According to HISS, a pair made of a Sb substitutional and the N interstitial in Si (net spin 1 μB at charge +1 and 0 μB at charge 0) has a ΔQ (+1/0) of 4.88 amu^½ Å and a max. atomic displacement, +1/0 of 0.33 Å.
According to HISS, Au at the Hf position in monoclinic HfO$_{2}$ (net spin 1 μB at charge 0 and 0 μB at charge -1) (remark: one charge is never the lowest (negative U)) has a ΔQ (0/-1) of 3.58 amu^½ Å and a max. atomic displacement, 0/-1 of 0.18 Å.
According to HISS, a pair made of Sn at the Si position and an O vacancy defect in α-quartz SiO$_{2}$ in #154 (net spin 0 μB at charge +2 and 1 μB at charge +1) (remark: it has rearranged away from the named sites; one charge is never the lowest (negative U); an unsure charge correction) has a ΔQ (+2/+1) of 16.44 amu^½ Å and a max. atomic displacement, +2/+1 of 1.45 Å.
At the DFT-HSE06 level, a C self-interstitial in 4H-SiC (net spin 1 μB at charge +1 and 2 μB at charge 0) (remark: the spin is unsure) shows a ΔQ (+1/0) of 0.90 amu^½ Å and a max. atomic displacement, +1/0 of 0.08 Å.
According to DD-r2SCAN, Sr at the Ga position in GaN (net spin 1 μB at charge 0 and 0 μB at charge -1) has a ΔQ (0/-1) of 2.39 amu^½ Å and a max. atomic displacement, 0/-1 of 0.15 Å.
According to HISS, a N self-interstitial in β-Si$_{3}$N$_{4}$ (net spin 1 μB at charge -2 and 0 μB at charge -3, in a metastable form at charge -2) (remark: one charge is never the lowest (negative U); an unsure charge correction) has a ΔQ (-2/-3) of 1.34 amu^½ Å and a max. atomic displacement, -2/-3 of 0.13 Å.
At the HISS level, vanadium at the Ga position in InGaZnO$_{4}$ in #10 (with its cations ordered, net spin 0 μB at charge +2 and 1 μB at charge +1) shows a ΔQ (+2/+1) of 2.55 amu^½ Å and a max. atomic displacement, +2/+1 of 0.14 Å.
At the DFT-r2SCAN level, a La vacancy defect in A-La$_{2}$O$_{3}$ (net spin 1 μB at charge 0 and 0 μB at charge -1, in a metastable form at charge -1) (remark: the same atoms are lower as another defect) shows a ΔQ (0/-1) of 3.15 amu^½ Å and a max. atomic displacement, 0/-1 of 0.28 Å.
According to DD-r2SCAN, a N antisite on the Al site in AlN (net spin 0 μB at charge 0 and 1 μB at charge -1, in a metastable form at charge 0) has a ΔQ (0/-1) of 2.07 amu^½ Å and a max. atomic displacement, 0/-1 of 0.30 Å.
At the DFT-HSE06 level, interstitial oxygen near the interface between amorphous Al$_{2}$O$_{3}$ and the underlying amorphous InGa$_{3}$Zn$_{2}$O$_{8}$ (0.9 Å into the amorphous InGa3Zn2O8 from interface 2, bonded to 1 Al + 1 Ga + 1 O at charge +2, bonded to 1 Ga + 1 In + 1 Zn at charge -2) (remark: one site in one model; a metastable level; the glass itself may hold the carrier; includes a wider rearrangement of the stack; the defect moves or rebonds away from this site; not converged with the cell's size; its depth differs with its charge; this method missed its lab check; includes rebonding) shows a ΔQ (0/-1) of 26.1 amu^½ Å.
According to HISS, a Ga vacancy defect in GaAs (net spin 1 μB at charge -2 and 0 μB at charge -3) has a ΔQ (-2/-3) of 3.84 amu^½ Å and a max. atomic displacement, -2/-3 of 0.31 Å.
At the DFT-HSE06 level, an O vacancy near the interface of HfO$_{2}$/SiO$_{2}$ on the (001) surface of Si (4.5 Å into the amorphous HfO2 from interface 2, the first interface of SiO2 with HfO2, at a site bonded to 3 Hf) (remark: one site in one model; one charge is only metastable; the glass itself may hold the carrier; a nearby site is lower; a lower state of another sort isn't counted; not converged with the cell's size; a lower structure may be missing; this method missed its lab check; includes rebonding) shows a ΔQ (+2/+1) of 8.5 amu^½ Å.
According to HISS, Co at the Hf position in ordered Hf$_{0.5}$Zr$_{0.5}$O$_{2}$ in #7 (net spin 4 μB at charge -1 and 3 μB at charge -2) has a ΔQ (-1/-2) of 2.15 amu^½ Å and a max. atomic displacement, -1/-2 of 0.18 Å.
According to DFT-HSE06, interstitial H near the interface of amorphous SiO2 on amorphous InGaZnO4 (model 2) (4.0 Å into the amorphous SiO2 from interface 2, bonded to 1 O at charge +1, bonded to 1 Si at charge -1) (remark: one site in one model; one charge is only metastable; its depth differs with its charge; this method missed its lab check; includes rebonding) has a ΔQ (+1/0) of 4.4 amu^½ Å.
According to DFT-HSE06, O vacancy near the amorphous Al$_{2}$O$_{3}$/amorphous InGaZn$_{4}$O$_{7}$ interface (4.1 Å into the amorphous Al2O3 from interface 1, at a site bonded to 3 Al) (remark: one site in one model; one charge is only metastable; the defect moves or rebonds away from this site; not converged with the cell's size; a lower structure may be missing; this method missed its lab check; includes rebonding) has a ΔQ (+2/0) of 17.5 amu^½ Å.
At the DFT-HSE06 level, S at the O position in MgO (net spin 0 μB at charge +2 and 1 μB at charge +1) shows a ΔQ (+2/+1) of 4.58 amu^½ Å and a max. atomic displacement, +2/+1 of 0.79 Å.